Calculated properties

HSE run on Sc2InN (space group Cmcm) finished: density of states N(E) averaged over approximately EF ± 0.2 eV = 0.534 states/eV per atom
DFT-LDA run on AuMg3N (space group Pm-3m), Se substituting for N (Se_N), 1 in 8 finished: density of states N(E) averaged over approximately EF ± 0.4 eV = 0.318 states/eV per atom
HSE12 run on ordered Cd0.75Hg0.25S0.5Se0.5 (space group R3m), (11-20) surface plane, 8.4 Å film finished: ionization energy = 6.48 eV
r²SCAN run on Hf6AlAs2 (space group P-62m) finished: elastic tensor component C33 = 187.7 GPa, elastic tensor component C44 = 86.00 GPa, νH = 0.266, polycrystalline longitudinal sound velocity = 4.458 km/s, aggregate shear-wave velocity VS = 2.516 km/s, ΘD (elastic) = 309.8 K
r²SCAN run on Li2Al2SeTe3 (space group C2) finished: enthalpy of formation = -0.95 eV atom⁻¹
r²SCAN run on PdPt4Ti5 (space group P4/mmm), neutral Ti monovacancy (V_Ti) (site 2 of 3), 40-atom cell finished: average outward displacement of the defect's nearest neighbors = -0.045 Å, largest displacement of a host atom = 0.135 Å
r²SCAN run on Au3Y4Zn (space group Pmm2), neutral Zn monovacancy (V_Zn), 32-atom cell finished: density of states N(E) averaged over approximately EF ± 0.4 eV = 0.758 states/eV per atom
HISS run on Ni2Si4Zr3 (space group C2/m), Nb substituting for Zr (Nb_Zr) (13-fold site), 1 in 9 finished: density of states N(E) averaged over approximately EF ± 0.4 eV = 0.278 states/eV per atom